Computed values

Formula, Symmetry, Case, Functional, Remark, Result, experimental value
Al4Ni3Ru, Im-3m, -, r2SCAN meta-GGA, -, bulk modulus 189 GPa, -
Pt2SSeTe2(11-20) slab, P3m1, 3.9 Å slab, DFT (PBEsol), -, surface energy 0.68 J/m², -
BC5Li(010) slab, Amm2, 3.8 Å slab, PBEsol+D3, doubtful: it includes the strain energy of another functional's geometry, surface energy 4.10 J/m², -
S3SnSr, Pnma, "indium on the tin site (In_Sn), 25% In doping", AM05, doubtful, net spin moment of the cell 0.465 μB; largest spin moment on one atom 0.170 μB, -
TaS2, R-3m, "sheet, 4 layers", rVV10, -, density of states within about 0.2 eV of the Fermi level 0.483 states/eV per atom, -
Si6C5Ge, P1, "N substituting for C (site 3 of 5), 1 in 10", DFT (PBEsol), -, density of states within about 0.4 eV of the Fermi level 0.121 states/eV per atom, -
PtSi2Ti(010) slab, Pmn21, 5.5 Å slab, r2SCAN meta-GGA, -, work function 4.14 eV, -
Sr4Bi3, I-43d, "neutral Bi vacancy, 28-atom cell, Bi-rich", DFT-LDA, -, formation energy 0.87 eV, -
GeO4Si(010) slab, Cmmm, 12.3 Å slab, DFT (PBE), -, ionization energy 7.76 eV, -
SeTi, Pnma, -, DFT (PBEsol), -, formation energy -1.21 eV per atom, "SeTi (phase not stated): formation enthalpy = -222 kJ/mol (298.15 K, provisional value, uncertainty 42 kJ/mol, phase homogeneity range uncertain, calorimetry)"
CsCl-type CsI(110) slab, -, 13.2 Å slab, revPBE+D3, -, ionization energy 4.82 eV, CsI (Pm-3m): ionisation energy = 6.4 eV (photoemission threshold)
AgLaMg2, Fm-3m, -, PET-OMAD-S (machine-learned potential), doubtful: the cell and its end members may not have kept one structure, energy of mixing from Mg3La and Ag3La in the Fm-3m structure 41.19 meV/atom, -